Relaxed structures from a DFT study of O on As's site at the Al core of the 30° Shockley partial in AlAs (F-43m)

They can include metastable forms and reference structures, such as a clean host or a free molecule. Learned potentials proposed many of the starting structures, and made any amorphous part.

The defect in the dipole's cell (Al288As287O, charge +1), relaxed in r2SCAN:
576
Lattice="21.4726 -19.6914 0.9582 20.3661 19.6914 -0.876 0 0 16.0645" pbc="T T T"
As 12.516 9.412 -0.373
Al 14.853 10.226 -0.252
Al 28.77 10.25 -0.321
As 17.221 6.143 -0.203
As 24.189 6.14 -0.179
Al 19.547 6.954 -0.173
Al 26.495 6.967 -0.242
As 19.516 9.411 -0.187
As 26.466 9.419 -0.242
Al 21.837 10.226 -0.185
As 14.877 12.692 -0.228
Al 17.212 13.51 -0.155
Al 24.15 13.501 -0.181
Al 17.293 3.688 -0.137
Al 24.261 3.685 -0.119
As 21.835 12.684 -0.15
As 17.27 15.97 -0.071
As 24.169 15.96 -0.104
Al 15.247 0.418 0.04
Al 22.087 0.407 0.03
Al 19.604 16.806 -0.047
As 13 -0.458 0.127
As 26.868 -0.382 0.083
Al 26.938 -2.837 0.215
Al 29.166 0.539 0.208
Al 13.022 -2.921 0.28
As 29.341 -6.961 0.391
As 31.7 -3.581 0.388
Al 10.748 -6.301 0.461
Al 31.671 -6.118 0.49
As 10.783 -3.89 0.468
As 8.404 -7.002 0.588
Al 6.102 -2.9 0.707
Al 34.059 -2.79 0.839
As 6.143 -0.427 0.848
Al 3.901 0.442 0.954
As 41.249 -0.422 1.061
Al 38.946 0.411 1.12
As 33.972 -0.338 1.194
As 4.23 2.885 1.205
Al 6.592 3.681 1.272
As 6.651 6.142 1.375
Al 34.53 3.736 1.458
As 34.573 6.189 1.501
As 32.211 3.001 1.617
Al 8.998 6.922 1.558
Al 29.954 7.039 1.648
Al 11.35 10.241 1.616
As 11.443 2.818 1.666
As 13.71 6.137 1.712
As 29.941 9.478 1.671
As 9.597 -0.611 1.754
Al 13.768 3.677 1.786
Al 27.712 3.744 1.813
As 20.712 6.137 1.843
As 27.658 6.19 1.767
Al 16.042 6.953 1.793
Al 23.028 6.954 1.831
As 16.023 9.415 1.769
As 22.995 9.41 1.82
Al 18.353 10.229 1.82
Al 25.309 10.225 1.78
As 25.3 12.68 1.812
O 29.964 0.239 1.861
As 18.465 2.865 1.894
As 25.429 2.866 1.889
Al 20.782 3.681 1.904
As 18.365 12.69 1.855
Al 20.689 13.51 1.87
Al 23.056 16.804 1.932
As 23.269 -0.415 2.042
Al 25.569 0.406 2.01
As 20.736 15.97 1.954
As 16.319 -0.411 2.103
Al 11.79 0.404 2.055
Al 18.624 0.413 2.057
As 18.751 -16.818 2.201
Al 21.067 -15.986 2.165
As 21.139 -13.525 2.244
As 21.097 -3.687 2.185
Al 16.448 -2.867 2.212
Al 23.412 -2.865 2.192
Al 31.782 0.654 2.205
Al 16.518 -12.694 2.3
Al 23.463 -12.707 2.255
As 16.531 -10.236 2.328
As 23.494 -10.242 2.285
Al 18.846 -9.421 2.284
Al 25.822 -9.435 2.331
As 18.831 -6.962 2.269
As 25.818 -6.964 2.306
Al 14.189 -6.159 2.349
Al 21.147 -6.145 2.254
As 14.149 -3.7 2.308
As 28.115 -3.673 2.297
Al 28.151 -6.179 2.383
Al 30.512 -3.377 2.448
Al 9.566 -3.012 2.395
As 30.496 -10.289 2.475
Al 11.9 -9.438 2.46
As 11.886 -6.991 2.494
As 32.845 -6.966 2.528
Al 7.242 -6.201 2.61
Al 35.189 -6.165 2.727
As 7.255 -3.75 2.666
Al 7.495 0.414 2.735
As 35.243 -3.698 2.807
Al 37.595 -2.879 2.9
As 2.825 -0.422 2.971
Al 0.529 0.418 3.026
As 37.721 -0.418 3.081
Al 35.404 0.397 3.145
As 7.817 2.823 3.266
As 35.65 2.861 3.427
Al 33.44 7.011 3.53
Al 29.189 0.448 3.606
Al 10.189 3.585 3.608
Al 31.134 3.872 3.641
As 10.182 6.07 3.596
As 31.108 6.291 3.649
Al 12.514 6.93 3.7
As 12.515 9.408 3.651
Al 28.781 10.256 3.698
As 14.95 2.858 3.835
As 28.896 2.891 3.783
As 17.216 6.135 3.816
As 24.195 6.142 3.837
Al 19.542 6.95 3.846
Al 26.501 6.974 3.787
As 19.517 9.41 3.83
As 26.473 9.427 3.781
Al 14.85 10.231 3.767
Al 21.839 10.228 3.834
As 14.868 12.701 3.792
Al 24.164 13.511 3.837
As 21.957 2.862 3.92
Al 17.283 3.676 3.885
Al 24.262 3.685 3.887
As 21.846 12.69 3.868
Al 17.204 13.515 3.863
As 24.215 15.976 3.911
As 26.852 -0.393 3.956
Al 22.111 0.409 4.041
As 17.251 15.977 3.954
Al 19.584 16.806 3.972
As 19.813 -0.415 4.059
Al 15.095 0.41 4.08
As 22.211 -16.813 4.167
Al 17.591 -15.991 4.218
Al 24.544 -15.987 4.178
As 17.62 -3.692 4.215
As 24.605 -3.681 4.218
Al 19.926 -2.869 4.183
As 12.755 -0.425 4.192
As 17.661 -13.528 4.293
As 24.62 -13.527 4.266
Al 19.978 -12.704 4.259
Al 26.954 -12.72 4.332
As 20.003 -10.241 4.29
Al 15.381 -9.421 4.348
Al 22.324 -9.423 4.289
As 15.362 -6.969 4.34
As 22.317 -6.96 4.27
Al 17.67 -6.148 4.278
Al 24.641 -6.144 4.303
Al 12.963 -2.88 4.301
Al 26.921 -2.838 4.282
As 26.99 -10.254 4.353
As 13.075 -10.242 4.435
As 29.343 -6.975 4.419
Al 29.327 -9.456 4.462
Al 31.693 -6.191 4.543
Al 10.693 -6.141 4.487
As 10.649 -3.651 4.5
As 31.758 -3.695 4.512
As 8.397 -6.984 4.607
Al 6.172 -2.897 4.72
Al 34.13 -2.844 4.827
As 6.426 -0.431 4.815
Al 32.103 0.612 4.84
Al 4.082 0.411 4.94
As 41.166 -0.419 5.078
Al 38.859 0.416 5.136
As 34.298 -0.412 5.186
As 4.259 2.868 5.212
Al 6.609 3.67 5.272
As 6.659 6.134 5.38
Al 34.539 3.743 5.454
As 34.581 6.193 5.519
As 32.248 2.957 5.595
Al 9.001 6.921 5.569
Al 11.352 10.232 5.646
As 11.399 2.788 5.708
As 13.697 6.118 5.736
Al 29.953 7.021 5.684
As 29.939 9.463 5.693
Al 13.745 3.652 5.814
Al 27.725 3.669 5.81
As 27.67 6.134 5.772
Al 16.033 6.944 5.81
Al 23.031 6.948 5.847
As 16.019 9.408 5.784
As 22.994 9.405 5.838
Al 18.35 10.226 5.835
Al 25.307 10.22 5.801
As 25.294 12.674 5.835
As 30.14 -0.426 5.858
As 18.473 2.863 5.908
As 25.427 2.855 5.892
Al 20.79 3.678 5.92
As 20.714 6.134 5.86
As 18.363 12.688 5.867
Al 20.688 13.511 5.882
Al 23.059 16.81 5.933
As 23.305 -0.417 6.043
Al 18.639 0.41 6.043
Al 25.624 0.404 5.978
As 20.738 15.973 5.959
As 16.34 -0.419 6.058
As 18.725 -16.818 6.214
Al 21.049 -15.988 6.181
As 21.094 -3.688 6.204
Al 16.448 -2.875 6.211
Al 23.409 -2.87 6.206
As 21.129 -13.528 6.259
Al 16.523 -12.691 6.317
Al 23.453 -12.706 6.271
As 16.531 -10.234 6.35
As 23.486 -10.245 6.3
Al 18.845 -9.42 6.303
Al 25.814 -9.437 6.35
As 18.828 -6.961 6.29
As 25.815 -6.974 6.321
Al 14.191 -6.168 6.349
Al 21.144 -6.147 6.273
As 14.149 -3.711 6.285
As 28.112 -3.696 6.305
Al 11.663 0.39 6.275
Al 11.897 -9.45 6.443
As 11.887 -7.004 6.44
Al 28.141 -6.159 6.402
Al 30.418 -2.814 6.364
As 30.496 -10.292 6.493
As 32.854 -6.983 6.58
Al 7.236 -6.213 6.64
Al 9.539 -3.009 6.633
As 7.232 -3.767 6.721
Al 35.188 -6.158 6.759
As 35.227 -3.69 6.865
Al 37.578 -2.873 6.934
As 2.846 -0.413 6.912
Al 0.542 0.42 6.986
Al 7.363 0.438 6.958
As 37.7 -0.41 7.146
As 9.541 -0.602 7.256
Al 35.391 0.449 7.258
As 7.777 2.858 7.304
As 35.636 2.898 7.455
Al 33.425 7.004 7.546
Al 10.165 3.604 7.639
Al 31.122 3.731 7.64
As 10.173 6.082 7.616
As 31.117 6.188 7.654
Al 12.51 6.932 7.721
As 12.517 9.407 7.677
Al 28.772 10.239 7.714
As 14.974 2.859 7.849
As 28.858 2.856 7.821
As 17.222 6.142 7.831
Al 26.509 6.937 7.793
As 19.515 9.411 7.847
As 26.471 9.396 7.792
Al 14.852 10.229 7.783
Al 21.836 10.225 7.85
As 14.875 12.695 7.81
Al 29.004 0.403 7.901
As 21.963 2.852 7.937
Al 17.295 3.686 7.898
Al 24.273 3.667 7.908
As 24.197 6.124 7.851
Al 19.547 6.953 7.862
As 21.832 12.685 7.884
Al 17.209 13.513 7.879
Al 24.147 13.502 7.854
As 24.166 15.961 7.93
As 26.716 -0.429 8.033
Al 22.118 0.398 8.049
As 17.267 15.974 7.966
Al 19.601 16.809 7.986
As 19.799 -0.413 8.075
Al 15.251 0.416 8.076
As 22.215 -16.813 8.171
Al 17.587 -15.987 8.241
Al 24.549 -15.989 8.181
As 17.603 -3.687 8.232
As 24.583 -3.7 8.234
Al 19.915 -2.869 8.199
As 13.002 -0.459 8.162
As 17.661 -13.526 8.312
As 24.622 -13.529 8.272
Al 19.977 -12.706 8.277
Al 26.959 -12.727 8.342
As 20.001 -10.245 8.307
Al 22.32 -9.43 8.307
As 22.311 -6.97 8.286
Al 24.631 -6.158 8.314
Al 17.658 -6.146 8.296
Al 13.023 -2.923 8.313
Al 26.9 -2.874 8.273
As 26.993 -10.258 8.366
Al 15.366 -9.423 8.365
As 15.344 -6.965 8.359
As 29.34 -6.964 8.429
As 31.687 -3.599 8.427
As 13.05 -10.232 8.452
Al 29.327 -9.443 8.476
Al 10.748 -6.305 8.495
Al 31.663 -6.089 8.529
As 10.783 -3.893 8.502
As 8.404 -7.011 8.622
Al 6.099 -2.898 8.741
Al 34.042 -2.808 8.865
As 6.138 -0.425 8.879
Al 3.894 0.443 8.984
As 41.245 -0.418 9.082
Al 38.941 0.415 9.136
As 34.181 -0.364 9.246
As 4.227 2.885 9.237
Al 6.59 3.683 9.305
As 6.65 6.144 9.408
Al 34.533 3.754 9.5
As 34.582 6.202 9.537
Al 8.997 6.928 9.591
As 11.443 2.818 9.699
As 32.229 3.013 9.66
As 13.71 6.136 9.75
Al 29.962 7.002 9.676
As 29.944 9.45 9.699
Al 11.342 10.265 9.654
As 9.595 -0.611 9.788
Al 13.769 3.676 9.821
As 27.673 6.132 9.796
Al 16.042 6.955 9.826
As 16.023 9.417 9.804
Al 25.312 10.216 9.808
As 25.3 12.674 9.841
As 18.473 2.86 9.926
As 25.434 2.853 9.926
Al 20.792 3.673 9.936
Al 27.736 3.669 9.856
As 20.717 6.13 9.874
Al 23.034 6.944 9.861
As 22.997 9.402 9.851
Al 18.352 10.231 9.853
As 18.361 12.693 9.889
Al 20.685 13.513 9.903
As 30.061 -0.426 9.983
As 20.731 15.974 9.988
Al 23.052 16.807 9.965
As 16.333 -0.412 10.136
As 23.28 -0.424 10.082
Al 11.788 0.403 10.088
Al 18.644 0.409 10.089
Al 25.583 0.401 10.054
As 18.74 -16.816 10.227
Al 21.059 -15.989 10.194
As 21.088 -3.692 10.217
Al 16.451 -2.869 10.244
Al 23.402 -2.878 10.223
As 21.135 -13.529 10.275
Al 16.524 -12.688 10.334
Al 23.459 -12.712 10.286
As 23.488 -10.25 10.316
Al 18.845 -9.42 10.317
As 18.827 -6.963 10.301
As 25.81 -6.978 10.335
Al 21.142 -6.149 10.286
As 14.151 -3.703 10.34
As 28.099 -3.698 10.315
As 16.532 -10.233 10.361
Al 25.814 -9.439 10.362
Al 14.188 -6.163 10.381
Al 28.134 -6.156 10.409
Al 9.566 -3.013 10.427
Al 30.413 -2.824 10.361
Al 32.19 0.668 10.362
As 30.494 -10.283 10.509
Al 11.898 -9.449 10.491
As 11.886 -7 10.525
As 32.834 -6.941 10.567
Al 7.241 -6.203 10.64
As 7.254 -3.752 10.697
Al 35.18 -6.156 10.765
As 35.23 -3.695 10.85
Al 7.492 0.415 10.766
Al 37.585 -2.882 10.94
As 2.818 -0.419 11.002
As 37.803 -0.428 11.135
Al 0.521 0.42 11.058
Al 35.511 0.387 11.224
As 7.816 2.824 11.298
As 35.656 2.865 11.467
Al 10.188 3.588 11.64
As 10.181 6.073 11.628
Al 33.437 7.005 11.566
Al 31.148 3.838 11.702
As 31.107 6.268 11.687
Al 12.511 6.938 11.733
As 12.512 9.419 11.683
Al 28.783 10.249 11.721
As 17.218 6.133 11.846
Al 26.511 6.958 11.806
As 26.477 9.415 11.805
Al 14.848 10.236 11.801
As 14.864 12.704 11.828
As 14.953 2.855 11.866
As 28.9 2.866 11.867
Al 17.286 3.674 11.915
Al 24.27 3.675 11.928
As 24.201 6.133 11.869
Al 19.544 6.949 11.875
As 19.518 9.409 11.86
Al 21.84 10.227 11.862
As 21.846 12.689 11.897
Al 17.2 13.514 11.899
Al 24.163 13.512 11.865
As 24.214 15.977 11.94
As 21.964 2.856 11.957
As 17.246 15.975 11.993
Al 19.579 16.806 12.009
As 19.831 -0.415 12.1
As 26.733 -0.418 12.105
Al 15.099 0.408 12.108
Al 22.137 0.404 12.091
Al 29.035 0.401 12.089
As 22.207 -16.811 12.198
Al 24.541 -15.986 12.21
As 17.622 -3.691 12.25
Al 19.93 -2.87 12.22
As 12.758 -0.426 12.222
Al 17.593 -15.99 12.255
As 17.666 -13.526 12.327
As 24.62 -13.525 12.298
Al 19.981 -12.705 12.291
As 20.002 -10.243 12.322
Al 22.321 -9.427 12.321
As 22.31 -6.967 12.303
Al 24.633 -6.155 12.328
Al 17.671 -6.147 12.312
As 24.583 -3.697 12.254
Al 12.964 -2.881 12.332
Al 26.899 -2.867 12.283
Al 26.955 -12.714 12.364
As 26.993 -10.247 12.383
Al 15.38 -9.422 12.382
As 15.362 -6.969 12.374
As 29.344 -6.953 12.439
As 31.692 -3.57 12.448
As 13.074 -10.245 12.469
Al 29.328 -9.433 12.491
Al 10.693 -6.144 12.517
Al 31.663 -6.067 12.536
As 10.65 -3.653 12.531
As 8.398 -6.989 12.634
Al 6.171 -2.896 12.75
As 6.423 -0.43 12.846
Al 34.077 -2.84 12.861
Al 4.079 0.413 12.972
Al 32.266 0.673 12.966
As 41.184 -0.42 13.126
Al 38.883 0.415 13.199
As 4.258 2.87 13.243
As 34.414 -0.435 13.265
Al 6.609 3.673 13.303
As 6.66 6.138 13.412
Al 34.566 3.763 13.504
As 34.597 6.211 13.556
Al 9.002 6.928 13.6
As 11.399 2.788 13.738
As 32.276 3.019 13.688
Al 29.951 7.035 13.707
As 29.939 9.475 13.721
Al 11.344 10.263 13.667
Al 13.745 3.652 13.843
Al 27.719 3.7 13.848
As 13.698 6.118 13.764
As 27.665 6.158 13.814
Al 16.035 6.943 13.839
As 16.021 9.407 13.814
Al 25.308 10.221 13.822
As 18.473 2.863 13.939
As 25.429 2.863 13.948
As 20.715 6.135 13.889
Al 23.031 6.95 13.874
As 22.995 9.406 13.866
Al 18.351 10.224 13.865
As 18.365 12.686 13.898
As 25.295 12.675 13.861
Al 20.69 13.509 13.913
Al 20.789 3.68 13.95
As 20.741 15.97 13.991
Al 23.06 16.809 13.964
As 16.339 -0.419 14.089
As 23.307 -0.412 14.13
Al 18.637 0.411 14.073
Al 25.623 0.414 14.115
Al 21.053 -15.986 14.216
As 21.099 -3.684 14.244
Al 16.449 -2.874 14.244
Al 23.416 -2.867 14.248
As 30.305 -0.309 14.197
As 18.731 -16.816 14.252
As 21.133 -13.525 14.293
Al 23.456 -12.702 14.304
As 23.491 -10.24 14.332
Al 18.851 -9.415 14.336
As 18.832 -6.956 14.324
Al 21.149 -6.143 14.306
As 14.15 -3.709 14.318
As 28.126 -3.675 14.319
Al 11.663 0.389 14.304
Al 16.536 -12.68 14.351
As 16.538 -10.225 14.383
Al 25.819 -9.429 14.38
As 25.822 -6.963 14.351
Al 14.192 -6.165 14.381
Al 28.149 -6.142 14.418
Al 30.421 -2.757 14.37
As 30.496 -10.282 14.52
Al 11.899 -9.445 14.475
As 11.888 -6.999 14.472
As 32.837 -6.939 14.571
Al 7.237 -6.213 14.666
Al 9.539 -3.008 14.663
Al 35.181 -6.149 14.793
As 7.232 -3.766 14.75
As 35.21 -3.685 14.895
As 2.854 -0.414 14.949
Al 37.568 -2.871 14.97
Al 0.552 0.42 15.031
Al 7.363 0.439 14.988
As 37.71 -0.413 15.212
As 9.54 -0.602 15.286
Al 35.389 0.428 15.341
As 7.778 2.858 15.335
As 35.652 2.883 15.498
As 10.174 6.083 15.645
Al 33.435 7.024 15.577
Al 10.166 3.604 15.669
Al 31.12 3.815 15.691
As 31.117 6.252 15.693
Al 12.51 6.935 15.745
As 14.972 2.86 15.878
As 28.86 2.936 15.875
As 21.954 2.861 15.972
As 19.779 -0.411 16.113
As 22.219 -16.812 16.206
Al 24.553 -15.987 16.215
Al 19.915 -2.866 16.234
Al 17.598 -15.989 16.282
As 17.666 -13.525 16.347
As 24.625 -13.526 16.305
Al 19.982 -12.702 16.311
As 20.009 -10.24 16.339
Al 22.328 -9.421 16.338
As 22.325 -6.958 16.32
Al 17.661 -6.142 16.329
Al 24.648 -6.14 16.342
As 17.604 -3.684 16.267
As 24.619 -3.676 16.276
Al 26.961 -12.725 16.374
As 26.994 -10.254 16.397
Al 15.372 -9.414 16.398
As 15.347 -6.958 16.393
As 13.056 -10.215 16.485
Al 29.329 -9.446 16.507
